Simulation summary

With r²SCAN ΔSCF, we obtain for a vanadium substitutional on Si paired with a Ge substitutional on Si in 4H-SiC (4H polytype, charge +1, on the Si site with 4 C at 1.89 to 1.90 Å and the Si site with 4 C at 1.88 to 1.89 Å, atom: C with 2 Si at 1.89 Å, 1 V at 1.92 Å and 1 Ge at 1.99 Å, 1.9 Å from the defect) (remark: such values missed their lab check) a ΔEB(C 1s) relative to the same site in the perfect lattice of 0.52 eV, a C 1s core-level shift with respect to the site-averaged pristine bulk value of 0.54 eV, an initial-state contribution to the C 1s core-level shift relative to the same site in the perfect crystal of 0.87 eV and a core-hole screening component of the carbon 1s XPS chemical shift vs. the same crystallographic site in the defect-free crystal of -0.35 eV. With r²SCAN+rVV10, we obtain for an isolated slab with 6 metal-atom layers built from bulk ferroelectric Pca21 HfO2 in the (100) orientation (c is the polar axis, 1×2 cell, bare, 1 Al substituting Hf plus 1 F substituting O per 51 Å² cell, in the second cation layer) (remark: not checked against measurements; includes a lasting rearrangement of the host) an avg. effective CN of Al of 5.9, a mean Al bond distance of 1.901 Å, an average Bader charge of Al of 2.53 e, a mean cation coordination number of F of 2, a mean F bond distance of 2.060 Å and an average Bader charge of F of -0.86 e.